Calculated properties

With rev-vdW-DF2//r²SCAN+rVV10, we obtain for a neutral As atom on C's site in H/diamond(111) (surface cell area 0.88 nm²) (remark: r2SCAN+rVV10 missed its lab check; a carrier lies partly on the slab's underside; includes a rearrangement of the surface; its electronic state is in doubt; other bonds change too) an energy of the substituent in the top layer relative to layer 8 (negative if favourable) of -3.71 eV.

Calculations on a neutral P atom on As's site in clean GaAs(001)-c(4×4)β, strained by +3.0% in its plane (surface cell area 1.35 nm²) with RPBE//r²SCAN+rVV10 (remark: r2SCAN+rVV10 missed its lab check) yield an energy of the substituent in the top layer relative to layer 8 (negative if favourable) of 0.36 eV, a segregation energy from the eighth atomic layer to the second atomic layer (a fourfold site next to two anions) (negative if favourable) of 0.10 eV, a segregation energy from the eighth atomic layer to the second atomic layer (a threefold site next to one anion) (negative if favourable) of 0.22 eV, a 8th-to-4th-layer segregation energy (negative if favourable) of -0.10 eV and a layer-8-to-layer-6 segregation energy, negative if favored of 0.01 eV.